We ran r2SCAN on HSE06 geometries on a vacancy on the Si sublattice next to a vacancy on the C sublattice in 4H-SiC (4H polytype, charge +1, spin 3/2, on the hexagonal site of C and the hexagonal site of Si, about C3v symmetry, nucleus: Si with 4 C at 1.84 to 1.90 Å, 1.84 Å from the atom with the most spin, mean of 6 alike) (remark: a state with opposed spins is lower; not HSE06's ground state; the isotropic part lacks core polarization) and found that its Fermi-contact hyperfine coupling a for silicon-29 is 10.9 MHz and its anisotropic part b of the silicon-29 hyperfine interaction (where A∥ = a + 2b) is 0.18 MHz.